vdW-DF2 predicts that N2 adsorbed on the bare (110) facet of W (adsorbed without dissociation, 0.88/nm²) has a shortest bond length between an N atom of the adsorbate and an W atom of the surface of 2.11 Å.
r2SCAN+rVV10 predicts that SiMe3(NMe2) adsorbed on bare monoclinic WO3(001) (coverage 0.92 per nm², intact) has a shortest bond length between an N atom of the adsorbate and an W atom of the surface of 2.62 Å, a largest Si-N bond length change upon adsorption of 0.081 Å, a largest C-N bond length change upon adsorption of 0.039 Å and a largest C-H bond length change upon adsorption of -0.011 Å.
vdW-DF2 predicts that NH3 on the clean W-terminated WC(0001) surface (adsorbed without dissociation, 1.14/nm²) has a shortest bond length between an N atom of the adsorbate and an W atom of the surface of 2.37 Å.